Simulation summary

MgZnSc4Se8 (F-43m) was studied in PET-OMat-S (machine-learned potential), where its transverse speed of sound in a polycrystal equals 2.272 km/s and its elastic Debye temperature equals 260.0 K. HfSnSe2S2 (P1) was studied in MACE-MPA-0 (machine-learned potential), where its transverse speed of sound in a polycrystal equals 1.690 km/s and its elastic Debye temperature equals 199.9 K. Within PET-MAD-S 1.6 (machine-learned potential), YInSc2N4 (Pmm2) is found to have a transverse speed of sound in a polycrystal of 4.625 km/s and an elastic Debye temperature of 656.1 K. GeCSi10 (Cm) was studied in DFT (PBE), where its transverse speed of sound in a polycrystal equals 4.925 km/s and its elastic Debye temperature equals 608.8 K. Ga2Al2AsP3 (Fmm2) was studied in DFT (r2SCAN), where its transverse speed of sound in a polycrystal equals 3.824 km/s and its elastic Debye temperature equals 458.0 K. Sc2InAlGaN5 (C2/m) was studied in SevenNet-l3i5 (machine-learned potential), where its transverse speed of sound in a polycrystal equals 3.880 km/s and its elastic Debye temperature equals 582.9 K. AlGaAsSb (Pm) was studied in DFT (PBE), where its transverse speed of sound in a polycrystal equals 2.648 km/s and its elastic Debye temperature equals 292.2 K. Within DFT (PBE), TaNb3N4 (C2) is found to have a transverse speed of sound in a polycrystal of 4.923 km/s and an elastic Debye temperature of 728.9 K. Within PET-OMAD-S (machine-learned potential), Nb6B3C (Amm2) is found to have a transverse speed of sound in a polycrystal of 4.317 km/s and an elastic Debye temperature of 618.3 K. Within PET-OMat-S (machine-learned potential), Zr2VC3 (Immm) is found to have a transverse speed of sound in a polycrystal of 4.912 km/s and an elastic Debye temperature of 712.6 K. Fe2NiAl3 (P-3m1) was studied in EAM (force field), where its transverse speed of sound in a polycrystal equals 2.575 km/s and its elastic Debye temperature equals 360.8 K. Mg2SiGeO6 (R3) was studied in SevenNet-0 (machine-learned potential), where its transverse speed of sound in a polycrystal equals 4.696 km/s and its elastic Debye temperature equals 732.8 K.